First-principles data

r²SCAN predicts that CaMg4Ag2 [P42/mnm, tetragonal] has an interband contribution to ε_2 at 0.5 eV of 79, an interband contribution to ε_2 at 0.75 eV of 47, an interband contribution to ε_2 at 1 eV of 41, an interband contribution to ε_2 at 1.25 eV of 27, an interband contribution to ε_2 at 1.5 eV of 22 and an interband contribution to ε_2 at 2 eV of 13.

r2SCAN+rVV10 predicts that BaPtAs2 [P2/m] has an interband contribution to ε_2 at 0.5 eV of 2.1, an interband contribution to ε_2 at 0.75 eV of 2.8, an interband contribution to ε_2 at 1 eV of 3.9, an interband contribution to ε_2 at 1.25 eV of 6.7, an interband contribution to ε_2 at 1.5 eV of 12 and an interband contribution to ε_2 at 2 eV of 16.

r²SCAN gives Pd4CuIn [C2/m, monoclinic] an interband contribution to ε_2 at 0.5 eV of 40, an interband contribution to ε_2 at 0.75 eV of 28, an interband contribution to ε_2 at 1 eV of 26, an interband contribution to ε_2 at 1.25 eV of 22, an interband contribution to ε_2 at 1.5 eV of 19 and an interband contribution to ε_2 at 2 eV of 15.

r²SCAN gives La6In5Sn [Cmmm, orthorhombic] an interband contribution to ε_2 at 0.5 eV of 33, an interband contribution to ε_2 at 0.75 eV of 42, an interband contribution to ε_2 at 1 eV of 52, an interband contribution to ε_2 at 1.25 eV of 41, an interband contribution to ε_2 at 1.5 eV of 33 and an interband contribution to ε_2 at 2 eV of 19.